Calculated properties

| Formula | Case | Functional | Remark | Vertical charge transition level (charge -4 to -3) above the valence-band maximum of 4H-SiC [eV] | Lattice relaxation energy following the vertical -4 → -3 transition [eV] | Configuration-coordinate difference ΔQ between the -3 and -4 charge states [amu^½ Å] |
|---|---|---|---|---|---|---|
| Si vacancy near the interface of nitrided SiO$_{2}$ on the polar faces of 4H-SiC | 1.3 Å into the 4H-SiC from interface 2, the C face, (000-1), of 4H-SiC against nitrided SiO2, at a site bonded to 2 C + 2 N | HSE06 | one site in one model; one charge is only metastable; this method missed its lab check | 3.55 | 0.67 | 1.5 |